DFT results

crystal & system & method & remark & result \\
\hline
slab of GaN with Si$_3$N$_4$-covered polar faces & Ga atom (bonded to 3 N at 1.92 to 1.93 Å; 2.0 Å from the defect's centre; 5.9 Å into the GaN from the interface at the Ga face (0001) of GaN) at an N vacancy (charge +1; 6.0 Å into the GaN from the interface at the N face (000-1) of GaN) in a stack & PBEsol ΔSCF on HSE06 geometries & atoms' shifts narrowly missed their lab check; one small model of the interface & ΔE$_B$(Ga 2p) relative to the same atom in the defect-free system 0.52 eV; initial-state term of ΔE$_B$(Ga 2p) relative to the same atom in the defect-free model 0.93 eV; final-state relaxation contribution to the Ga 2p BE shift vs. the same atom with no defect -0.41 eV \\
amorphous In-Ga-O with In:Ga = 1:5 & Ga atom (neighbours O at 1.84, 1.84 and 1.84 Å; H at 1.62 Å; nearest metal In at 2.98 Å; 1.59 Å from the defect) at an O vacancy holding one H (charge +1; as H on metal; the missing O was bonded to 1 In and 2 Ga; nearest metals Ga at 1.6 Å, In at 2.3 Å, Ga at 2.7 Å, Ga at 2.9 Å and Ga at 3.2 Å) & LAK ΔSCF on r2SCAN geometries & not checked against measurements; a learned potential made the glass; includes a lasting rearrangement of the glass; without the cell's charged background, about 0.2 eV higher per unit of positive charge & E$_B$(Ga 2p) − ⟨E$_B$(Ga 2p, defect-free film)⟩ 0.34 eV \\
HfO2 on GaN(0001) & Ga atom (bonded to 4 N at 1.93 to 2.01 Å; 2.0 Å from the defect's centre; 1.5 Å into the GaN from the interface at the N face (000-1) of GaN) at an N dangling bond (backed by three Ga) (charge +1; 0.9 Å into the GaN from the interface at the N face (000-1) of GaN) in a stack & HSE06 ΔSCF & atoms' shifts narrowly missed their lab check; one small model of the interface; the defect has rebonded away from its first site & ΔE$_B$(Ga 2p) relative to the same atom in the defect-free system 0.20 eV \\
beta-Ga$_2$O$_3$ & Be–vacancy defect pair (Be$_{Ga}$–V$_{O}$), charge -1, on the O site with 3 Ga at 1.84 to 1.94 Å and the Ga site with 6 O at 1.94 to 2.07 Å, atom: Ga with 3 O at 1.90 to 1.95 Å and 1 Ga at 2.43 Å, 1.6 Å from the defect & HSE06 ΔSCF on r2SCAN geometries & such values missed their lab check, which had only other elements & Ga 2p XPS chemical shift vs. the equivalent site in the defect-free crystal -0.82 eV; Ga 2p core-level binding energy shift relative to the average over Ga sites in the perfect crystal -0.77 eV \\
amorphous In-Ga-Zn oxide (In:Ga:Zn = 3:2:1) & Ga atom (with a share of the trapped electrons; neighbours O at 1.89, 1.93 and 1.93 Å; nearest metal Zn at 2.51 Å; 1.71 Å from the defect) at an O vacancy (charge 0; the missing O was bonded to 1 Ga and 3 Zn; nearest metals Zn at 1.6 Å, Ga at 1.7 Å, Zn at 2.3 Å, Zn at 2.5 Å and In at 3.2 Å) & LAK ΔSCF on r2SCAN geometries & not checked against measurements; a learned potential made the glass & E$_B$(Ga 2p) − ⟨E$_B$(Ga 2p, defect-free film)⟩ -0.79 eV \\
pseudomorphic Al$_{0.25}$Ga$_{0.75}$N layer on a GaN(0001) substrate & Ga atom (bonded to 3 N at 1.95 to 2.00 Å; 1.9 Å from the defect's centre; 4.1 Å into the GaN from the interface at the N face (000-1) of GaN) at an N vacancy (charge 0; spin moment 1 μB; 3.6 Å into the GaN from the interface at the N face (000-1) of GaN) in a stack & HSE06 ΔSCF & atoms' shifts narrowly missed their lab check; one small model of the interface; the alloy is an ordered stand-in; the mean of any spin-split line; includes a move of the unpaired electrons, which photoemission may not show & ΔE$_B$(Ga 2p) relative to the same atom in the defect-free system -0.21 eV \\
amorphous In-Ga-Zn oxide (In:Ga:Zn = 1:2:1) & Ga atom (neighbours O at 1.88, 1.89, 1.89, 1.92 and 2.24 Å; nearest metal Zn at 2.92 Å; 2.38 Å from the defect) at interstitial H (charge +1; as a hydroxyl; nearest metals Ga at 2.4 Å, Ga at 2.4 Å, Zn at 2.6 Å, Zn at 2.7 Å and In at 2.8 Å) & r2SCAN ΔSCF & not checked against measurements; a learned potential made the glass; without the cell's charged background, about 0.2 eV higher per unit of positive charge & E$_B$(Ga 2p) − ⟨E$_B$(Ga 2p, defect-free film)⟩ 0.48 eV \\
amorphous In-Ga oxide (In:Ga = 2:1) & Ga atom (neighbours O at 1.83, 1.91 and 1.92 Å; H at 1.53 Å; nearest metal Ga at 3.16 Å; 1.53 Å from the defect) at an O vacancy with one H 4.1 Å away (charge -1; as H on metal; the missing O was bonded to 1 In and 2 Ga; the metals nearest to the vacant site are In at 1.6 Å, In at 1.6 Å, In at 2.9 Å, In at 3.2 Å and Ga at 3.5 Å) & HSE06 ΔSCF on r2SCAN geometries & not checked against measurements; a learned potential made the glass; metals trap two of the electrons, and in HSE06 such forms are almost never as stable as charge +1; without the cell's charged background, about 0.2 eV higher per unit of positive charge & E$_B$(Ga 2p) − ⟨E$_B$(Ga 2p, defect-free film)⟩ -0.39 eV \\
amorphous Ga-Zn oxide (Ga:Zn = 2:1) & Ga atom (with a share of the trapped electrons; neighbours O at 1.85, 2.00 and 2.00 Å; nearest metal Ga at 2.47 Å; 1.76 Å from the defect) at an O vacancy with one H 3.5 Å away (charge -1; as H on metal; the missing O was bonded to 2 Ga and 1 Zn; the metals nearest to the vacant site are Ga at 1.3 Å, Ga at 1.8 Å, Zn at 2.1 Å, Ga at 3.2 Å and Ga at 3.5 Å) & LAK ΔSCF on r2SCAN geometries & not checked against measurements; a learned potential made the glass; metals trap two of the electrons; without the cell's charged background, about 0.2 eV higher per unit of positive charge & E$_B$(Ga 2p) − ⟨E$_B$(Ga 2p, defect-free film)⟩ -0.41 eV \\
amorphous Ga-Zn-O with Ga:Zn = 1:2 & Ga atom (with a share of the trapped electrons; neighbours O at 1.83, 1.89 and 1.96 Å; nearest metal Zn at 2.55 Å; 1.4 Å from the defect) at an O vacancy (charge 0; the missing O was bonded to 1 Ga and 3 Zn; nearest metals Ga at 1.4 Å, Zn at 1.6 Å, Zn at 2.2 Å, Zn at 2.3 Å and Zn at 3.2 Å) & HSE06 ΔSCF on r2SCAN geometries & not checked against measurements; a learned potential made the glass & E$_B$(Ga 2p) − ⟨E$_B$(Ga 2p, defect-free film)⟩ -1.18 eV \\
amorphous In-Ga-Zn-O (In:Ga:Zn = 2:3:1) & Ga atom (neighbours O at 1.90, 1.91, 1.92, 1.98, 2.18 and 2.28 Å; nearest metal In at 2.93 Å; 2.86 Å from the defect) at interstitial H (charge +1; as a hydroxyl; nearest metals Ga at 2.4 Å, Ga at 2.5 Å, In at 2.7 Å, Ga at 2.9 Å and Ga at 3.0 Å) & HSE06 ΔSCF on r2SCAN geometries & not checked against measurements; a learned potential made the glass; without the cell's charged background, about 0.2 eV higher per unit of positive charge & E$_B$(Ga 2p) − ⟨E$_B$(Ga 2p, defect-free film)⟩ 0.25 eV \\
amorphous In-Ga-Zn-O (In:Ga:Zn = 1:4:1) & Ga atom (neighbours O at 1.81, 1.81 and 1.84 Å; H at 1.57 Å; nearest metal Ga at 3.01 Å; 1.57 Å from the defect) at interstitial H (charge -1; as H on metal; nearest metals Ga at 1.6 Å, Ga at 1.8 Å, Zn at 2.8 Å, Ga at 3.1 Å and In at 3.2 Å) & r2SCAN ΔSCF & not checked against measurements; a learned potential made the glass; usually not the lowest form at this charge; without the cell's charged background, about 0.2 eV higher per unit of positive charge & E$_B$(Ga 2p) − ⟨E$_B$(Ga 2p, defect-free film)⟩ -0.35 eV \\